Calculated properties

rhombohedral LiScS2 (space group R-3m, #166), external pressure of 8 GPa by MS2 => average electron effective mass 0.45 m_e
anatase TiO2 (space group I41/amd), +2% biaxial strain in the (001) plane by r²SCAN => average electron effective mass 0.62 m_e [experiment: unstrained TiO2 (anatase, I41/amd): electron mass 1 m_e (single crystal)]
rhombohedral AlBN2 (space group R3m, #160), (0001) plane strained biaxially by +1.5% by LDA => average electron effective mass 0.40 m_e
tetragonal Li2CN2 (space group I4/mmm, #139) by r²SCAN => average electron effective mass 0.73 m_e
GaAl2P2As (space group P3m1) by LDA => average electron effective mass 0.33 m_e
B1 MgS, external pressure of 5 GPa by PBEsol => average electron effective mass 0.34 m_e
tetragonal Al2BP3 (space group I-4m2, #119), uniaxial strain ε = +0.5% along [100] by PBEsol => average electron effective mass 0.33 m_e
3C-SiC, uniaxial strain ε = +1% along [001] by mBJ => average electron effective mass 0.32 m_e [experiment: unstrained SiC (zincblende, F-43m): electron mass 0.31 m_e]
half-Heusler LiZnP, external pressure of 4 GPa by PBEsol => average electron effective mass 0.31 m_e
ferroelectric LiNbO3 (space group R3c), at 4 GPa by LAK => average electron effective mass 1.30 m_e
trigonal BeZn2S3 (space group P3m1, #156), +3% (10-10) biaxial strain, out-of-plane dimension fixed by PBEsol => average electron effective mass 0.20 m_e
tetragonal PbTiO3 (space group P4mm, #99), external pressure of 8 GPa by r²SCAN (remark: doubtful) => average electron effective mass 0.74 m_e
wurtzite BP, +2.4% (11-20) biaxial strain, out-of-plane dimension fixed by GFN1-xTB (tight binding) => average electron effective mass 0.19 m_e [experiment: unstrained BP (zincblende, F-43m): electron mass 0.67 m_e (300 K)]
cubic CaF2, external pressure of 10 GPa by GLLB-SC => average electron effective mass 0.63 m_e
tetragonal SnZnO2 (space group I-42d, #122) by mBJ => average electron effective mass 0.51 m_e
tetragonal MgIn2GeN4 (space group I-4, #82) by PBEsol => average electron effective mass 0.11 m_e
ScAlN2 (space group P4/mmm), +1.2% uniaxial strain along [110] by PBEsol => average electron effective mass 0.21 m_e
zinc blende AlP by r²SCAN => average electron effective mass 0.32 m_e
tetragonal KNa2CuO2 (space group I4mm, #107) by GLLB-SC => average electron effective mass 0.81 m_e
trigonal GaB2N2P (space group P3m1, #156) by PBEsol => average electron effective mass 0.40 m_e
cubic ordered KMg0.5Zn0.5F3 (space group Fm-3m, #225) by LDA => average electron effective mass 0.51 m_e
rhombohedral B2AsSb (space group R3m, #160), uniaxial strain ε = +3% along [0001] by r²SCAN => average electron effective mass 0.31 m_e
cubic C (space group Fd-3m, #227), +1.6% (001) biaxial strain, out-of-plane dimension fixed by revPBE => average electron effective mass 0.40 m_e [experiment: unstrained C (diamond, Fd-3m): electron mass 0.386 m_e (single crystal, conductivity, time-resolved cyclotron resonance)]
NaTlO2 (space group R-3m) by LDA => average electron effective mass 0.23 m_e